DFT results

Calculations on substitutional Cr on the Ti site (Cr_Ti) in rutile (TiO2) (charge +1, spin 1/2, about C1 symmetry, nucleus: Ti with 6 O at 1.92 to 2.00 Å, 2.96 Å from the atom with the most spin) with DD-PBE0 on HSE06 geometries (remark: not checked against measurements) yield a ⁴⁷Ti quadrupolar coupling constant of -22.9 MHz.